{"compound": "α-quartz SiO₂(0001) slab terminated with 9.7 fluorine atoms per nm²", "system": "etch step (*O)SiF3 + CH3F(g) → *OCH3 + SiF4(g) (CH3F breaking the last Si-O back bond; once the site has reacted with 1 HF), 1.44 nm² surface cell", "method": "r²SCAN+rVV10", "remark": "other bonds change too; the saddle covers only a later part of the step", "barrier ZPE correction (referenced to the adsorbed initial state) [eV]": -0.02, "zero-point energy difference, transition state minus isolated reactants [eV]": 0.01}
{"compound": "bare amorphous Al₂O₃ surface", "system": "ligand transfer O* + NbCl5 → O-NbCl4* + Cl*, which hands Cl to a top Al atom (originally bonded to 3 O), 1.11 nm² surface cell", "method": "r²SCAN+rVV10", "remark": "a ligand has nearly transferred in the adsorbed state; one patch of a glass that a learned potential made", "ZPE correction to E_a (from the adsorbed state) [eV]": -0.01, "change in zero-point energy on adsorption, before reaction [eV]": 0.03}
{"compound": "hydrogen-terminated germanium (110) with one Ge-H bond per top-layer atom", "system": "etch step (*Ge)(*GeH)2Ge(CH3) + HCl(g) → (*Ge)(*GeH)GeCl(CH3) + *GeH2 (HCl breaking the Ge-Ge chain bond), 1.36 nm² surface cell", "method": "r²SCAN+rVV10", "barrier ZPE correction (referenced to the adsorbed initial state) [eV]": -0.04, "zero-point energy difference, transition state minus isolated reactants [eV]": -0.02, "vibrational zero-point correction to ΔE_ads of the unreacted molecule [eV]": 0.02, "ZPE correction to the reaction energy (separated reactants → product) [eV]": 0.04}
{"compound": "otherwise H-terminated 4H-SiC(0001̄)", "system": "reaction GeH4(g) → GeH3* + H* (dissociative adsorption) at two neighbouring top atoms (bare C and bare C), 0.98 nm² surface cell", "method": "r²SCAN+rVV10", "remark": "its electronic state is in doubt; the saddle covers only part of the step", "zero-point vibrational contribution to the activation energy out of the adsorbed precursor state [eV]": -0.07, "zero-point vibrational contribution to the energy of the activated complex, relative to the separated reactants [eV]": -0.05}
{"compound": "fluorinated (1̄11) facet of m-ZrO₂ carrying 18.0 F per square nanometre", "system": "ligand transfer F* + Zn(C2H5)2 → C2H5* + ZnF(C2H5), which hands C2H5 to a top Zr atom (originally bonded to 5 F and 3 O), 1.33 nm² surface cell", "method": "r²SCAN+rVV10", "remark": "the starting site has a lower form; the surface is metastable, as it has a lower form", "ZPE correction to E_a (from the adsorbed state) [eV]": 0.01, "zero-point contribution to the energy of the transition state above the separated reactants [eV]": 0.04, "change in zero-point energy on adsorption, before reaction [eV]": 0.03, "zero-point energy correction to the reaction energy, from separated reactants to separated products [eV]": 0.01}
{"compound": "hydrogen-terminated silicon (110) with one Si-H bond per top-layer atom", "system": "etch step (*Si)SiF3 + HF(g) + HF(g) → *SiH + HF(g) + SiF4(g) (HF breaking the last Si-Si back bond, with a second HF as the proton's relay; once the site has reacted with 2 HF), 1.25 nm² surface cell", "method": "r²SCAN+rVV10", "remark": "the relay never takes the proton", "barrier ZPE correction (referenced to the adsorbed initial state) [eV]": -0.18, "zero-point energy difference, transition state minus isolated reactants [eV]": -0.04}
{"compound": "hydroxyl-terminated β-Ga₂O₃(010), 5.8 terminal OH and 5.8 bridging OH per nm²", "system": "reaction O-Sn(tBu)(NMe2)2* + H2O → O-Sn(tBu)(NMe2)(OH)* + HNMe2 (co-reactant's ligand exchange; following O-H* + Sn(tBu)(NMe2)3 → O-Sn(tBu)(NMe2)2* + HNMe2; the grafted Sn is bonded to one O and one OH of the surface), 1.37 nm² surface cell", "method": "r²SCAN+rVV10", "zero-point vibrational contribution to the activation energy out of the adsorbed precursor state [eV]": -0.21, "zero-point vibrational contribution to the energy of the activated complex, relative to the separated reactants [eV]": -0.09, "zero-point vibrational contribution to ΔE_ads in the pre-reaction state [eV]": 0.12, "zero-point energy correction to the reaction energy from the separated reactants to the separated products [eV]": 0.01}
{"compound": "(100)-oriented Si₀.₅Ge₀.₅ with a 2×1 surface whose dimer atoms each carry one H", "system": "etch step (*Ge)2(*SiH)Ge(OH) + H2O(g) + H2O(g) → (*Ge)(*SiH)Ge(OH)2 + *GeH + H2O(g) (H2O breaking the Ge-Ge back bond, with a second H2O as the proton's relay), 1.22 nm² surface cell", "method": "r²SCAN+rVV10", "remark": "one random arrangement of the alloy", "barrier ZPE correction (referenced to the adsorbed initial state) [eV]": -0.16, "zero-point energy difference, transition state minus isolated reactants [eV]": 0.04, "ΔZPE for co-adsorption of both molecules prior to reaction [eV]": 0.19, "zero-point energy correction to the reaction energy from separated reactants to separated products [eV]": 0.00}
{"compound": "hydroxylated m-HfO₂(1̄11) (2.3 terminal OH, 2.3 bridging OH and 2.3 H₂O per nm²)", "system": "reaction O-H* + InMe3 → O-InMe2* + CH4 (first ligand exchange), 1.31 nm² surface cell", "method": "r²SCAN+rVV10", "remark": "other bonds change too", "zero-point vibrational contribution to the activation energy out of the adsorbed precursor state [eV]": -0.13, "zero-point vibrational contribution to ΔE_ads in the pre-reaction state [eV]": 0.06}
{"compound": "hydroxylated rutile SnO2(110), with 4.7 terminal OH and 4.7 bridging OH per nm²", "system": "reaction O-H* + GaCl3 → O-GaCl2* + HCl (first ligand exchange), 1.29 nm² cell", "method": "r²SCAN+rVV10", "remark": "other bonds change too; sensitive to the slab's thickness", "zero-point vibrational contribution to the activation energy out of the adsorbed precursor state [eV]": -0.14, "zero-point vibrational contribution to ΔE_ads in the pre-reaction state [eV]": 0.03}
{"compound": "bare Al(111)", "system": "reaction SiH2Cl2 → SiH2Cl* + Cl* (dissociative adsorption), 1.10 nm² cell", "method": "r²SCAN+rVV10", "zero-point vibrational contribution to the activation energy out of the adsorbed precursor state [eV]": -0.03, "zero-point vibrational contribution to the energy of the activated complex, relative to the separated reactants [eV]": -0.06, "zero-point vibrational contribution to ΔE_ads in the pre-reaction state [eV]": -0.03, "zero-point energy correction to the reaction energy from the separated reactants to the product [eV]": -0.05}
{"compound": "fluorinated TiO₂(anatase)(001), 4.7 nm⁻² terminal F", "system": "etch step HCl(g) → Cl (on 1 Ti) + H (on 1 O), with the surface's Ti-F formed (HCl splitting its H-Cl bond, starting over Ti and O), 1.28 nm² surface cell", "method": "r²SCAN+rVV10", "ZPE correction to E_a (from the adsorbed state) [eV]": -0.06, "zero-point contribution to the energy of the transition state above the separated reactants [eV]": -0.01, "change in zero-point energy on adsorption, before reaction [eV]": 0.05, "zero-point energy correction to the reaction energy, from separated reactants to product [eV]": 0.11}
{"compound": "pristine RuO₂(110) surface", "system": "etch step SF6(g) → 2 F (each on 1 Ru) + SF4 (near the surface, with no covalent bond to it) (SF6 breaking its S-F bond), 1.18 nm² surface cell", "method": "r²SCAN+rVV10", "remark": "r2SCAN+rVV10's magnetism here may be an artefact", "ZPE correction to E_a (from the adsorbed state) [eV]": -0.09, "zero-point contribution to the energy of the transition state above the separated reactants [eV]": -0.08, "change in zero-point energy on adsorption, before reaction [eV]": 0.02, "zero-point energy correction to the reaction energy, from separated reactants to product [eV]": -0.11}
{"compound": "clean InP(001)-2×4 with mixed dimers", "system": "reaction SbH3(g) → SbH2* + H* (dissociative adsorption; SbH2 goes to the In atom and H to the P atom) at the two atoms of one dimer (bare In and bare P), 2.77 nm² supercell", "method": "r²SCAN+rVV10", "ZPVE correction to ΔE‡ referenced to the adsorbed reactants [eV]": -0.09, "zero-point correction to E_TS − E(separated reactants) [eV]": -0.07, "ΔZPE_ads (pre-reaction state) [eV]": 0.02, "zero-point correction to the reaction energy from the separated reactants to the product [eV]": 0.05}